We ran r2SCAN on the (010) face of rhombohedral Hg2Zn3Se4Te in R3m, no. 160 (thickness t = 8.4 Å) and found that its electron affinity is 4.31 eV.
We ran revTPSS on the (11-20) face of hexagonal LiBC (lithium borocarbide) in P6_3/mmc, no. 194 (thickness t = 8.2 Å) and found that its electron affinity is 3.21 eV.
We ran AM05 on a sheet of Pt3S2Te2Se2 and found that its electron affinity is 4.32 eV.
When the (11-20) face of rhombohedral KGdS2 in R-3m, no. 166 (thickness t = 4.0 Å) is calculated with r2SCAN, the electron affinity is 2.12 eV.
When the (010) face of orthorhombic RaMg2S3 in Immm, no. 71 (thickness t = 7.8 Å) is calculated with r2SCAN+D4, the electron affinity is 2.36 eV.
We ran AM05 on the (010) surface of Cu2CdGeSSe3 in Cm (8.0 Å film) and found that its electron affinity is 4.17 eV.
When the (100) face of monoclinic Ni5O8 in C2/m, no. 12 (thickness t = 9.0 Å) is calculated with vdW-DF2 (remark: not the ground state), the electron affinity is 5.22 eV.
We ran HSE06 on the (110) face of orthorhombic Ag2SnTiS4 in Pmn2_1, no. 31 (thickness t = 10.5 Å) and found that its electron affinity is 3.76 eV.
When the (100) face of tetragonal Li2RaSnSe4 in I-42m, no. 121 (thickness t = 10.7 Å) is calculated with SCAN, the electron affinity is 3.88 eV.
When the (10-11) face of ilmenite-type magnesium titanium trioxide (thickness t = 8.3 Å) is calculated with HSE06, the electron affinity is 2.12 eV.
When substitutional zirconium on the hafnium site (Zr_Hf) in a sheet of HfS2 (hafnium(IV) sulfide) (1 of 16 replaced) is calculated with HSE06, the electron affinity is 5.09 eV.
When the (11-20) face of rhombohedral CdInPSe in R3m, no. 160 (thickness t = 4.2 Å) is calculated with vdW-DF, the electron affinity is 3.57 eV.
We ran r2SCAN+D3(BJ) on an atomically thin sheet of orthorhombic VSe2 (vanadium(IV) selenide) in Cmce, no. 64 (2 ML) and found that its electron affinity is 5.26 eV.
We ran HSE06 on the (100) face of tetragonal KAgSe in P4/nmm, no. 129 (thickness t = 4.4 Å) and found that its electron affinity is 1.68 eV.
When an atomically thin sheet of trigonal Ga2SeS in P-3m1, no. 164 (3 ML) is calculated with rev-vdW-DF2 (remark: doubtful), the electron affinity is 4.18 eV.
We ran PBEsol on the (001) face of orthorhombic Pb2CdTe3 in Immm, no. 71 (thickness t = 19.9 Å) and found that its electron affinity is 4.23 eV.
We ran HSEsol on the (110) face of tetragonal Sn4GeTe5 in I4, no. 79 (thickness t = 13.9 Å) (remark: doubtful: the k-mesh, or the interpolation on it, may be too coarse) and found that its electron affinity is 3.52 eV.
We ran rev-vdW-DF2 on the (110) face of orthorhombic BaCa3Ge2 in Pmc2_1, no. 26 (thickness t = 8.6 Å) and found that its electron affinity is 2.51 eV.
We ran HSE06 on the (110) face of cubic Fr2Se in Fm-3m, no. 225 (thickness t = 6.0 Å) and found that its electron affinity is 1.37 eV.
When the (100) face of tetragonal Cs2CuBrCl6 in I4/mmm, no. 139 (thickness t = 7.5 Å) is calculated with SG4, the electron affinity is 5.70 eV.
We ran r2SCAN+rVV10 on the (100) face of tetragonal Ag2CdGeS4 in I-42m, no. 121 (thickness t = 13.9 Å) and found that its electron affinity is 5.29 eV.
When an atomically thin sheet of monoclinic VOF3 (vanadium trifluoride oxide) in P2_1/c, no. 14 (layer count 1) is calculated with HISS, the electron affinity is 5.64 eV.
When a thin (110)-oriented layer of SrCaMgP2 (≈8-Å-thick layer with the outermost Ca substituted by Hg, indices in the ordered crystal's lattice basis) is calculated with MGGAC, the electron affinity is 2.60 eV.
We ran TPSS on the (11-20) face of trigonal AlBNP in P3m1, no. 156 (thickness t = 4.7 Å) and found that its electron affinity is 3.89 eV.
When the (100) face of tetragonal CsSrBi in P4/nmm, no. 129 (thickness t = 11.4 Å) is calculated with SCAN+rVV10, the electron affinity is 2.19 eV.
When an atomically thin sheet of hexagonal SnZnSe2 in P6_3mc, no. 186 (3 ML) is calculated with rVV10 (remark: doubtful), the electron affinity is 5.90 eV.
When the (100) face of orthorhombic Cd4HgS4Te in Imm2, no. 44 (thickness t = 4.2 Å) is calculated with vdW-DF-cx, the electron affinity is 3.64 eV.
We ran HSE06 on the (010) face of orthorhombic Pb5S2SeTe2 in Imm2, no. 44 (thickness t = 6.2 Å) and found that its electron affinity is 2.89 eV.
When a neutral tellurium antisite on the selenium site (Te_Se) (site 2 of 5) in a sheet of In5GaTeSe5 (36 atoms per supercell) is calculated with HSE06, the electron affinity is 3.89 eV.
We ran HISS on the (010) face of monoclinic BaScAuS3 in P2_1/m, no. 11 (thickness t = 3.9 Å) and found that its electron affinity is 2.15 eV.
We ran HSE06 on the (100) face of orthorhombic YFO (thickness t = 11.1 Å) (remark: doubtful: the run may have ended in a false, metastable or unconverged electronic or spin state) and found that its electron affinity is 4.17 eV.
We ran HISS on a sheet of GeAs2 and found that its electron affinity is 3.68 eV.